Simulation summary

Interstitial Y in diamond cubic Si (Fd-3m) (net spin 1 μB at charge +2 and 2 μB at charge +1) was studied in r2SCAN (remark: the spin is unsure; such barriers missed their lab check, and real ones can be far lower), where its electron capture barrier from Marcus theory (initial charge state +2) equals 0.72 eV and its Marcus barrier for hole capture in charge state +1 equals 0.33 eV.
Interstitial Ir in monoclinic HfO2 (P21/c) (net spin 1 μB at charge 0 and 0 μB at charge -1, in a metastable form at charge -1) was studied in DD-r2SCAN (remark: one charge is never the lowest (negative U); such barriers missed their lab check, and real ones can be far lower), where its electron capture barrier from Marcus theory (initial charge state 0) equals 0.07 eV.